Computed values

MgFe4Pt5 (space group P4/mmm, tetragonal) by r2SCAN → shortest Fe–Pt bond length 2.66 Å, shortest Mg–Pt bond length 2.76 Å